crystal, space group, case, method, result
BaZn₂Al₂, No. 129, -, DFT (r2SCAN), average volume per atom 22 Å³ per atom
InSb₂Te, No. 166, -, DFT-PBE, total magnetic moment per atom 0.0 μB per atom
NaInBr₂, No. 63, -, hybrid DFT (HSE06), "theoretical smallest direct band-gap energy Eg,dir 1.91 eV"
AgCu₃Ga₆O₉, No. 11, "wavelength: 633, thickness: 10", DFT (r2SCAN), "color coordinate a* 21; b* value 27; CIELAB chroma 34; flat-surface absorptance averaged over the solar spectrum 51 %; T_vis (daylight, 10 nm thick film) 82 %; hyperbolic window width ΔE 0.52 eV"
Mg₃Co₂O₆, No. 12, -, DFT (r2SCAN), formation energy -2.2 eV per atom
Ti₂RhSb₃, No. 115, -, DFT (r2SCAN), formation energy -0.4 eV per atom
K₂AgSb, No. 63, -, r2SCAN+rVV10, formation energy -0.5 eV per atom
MgRhH₃, No. 221, -, DFT-PBEsol, total magnetic moment per atom 0.0 μB per atom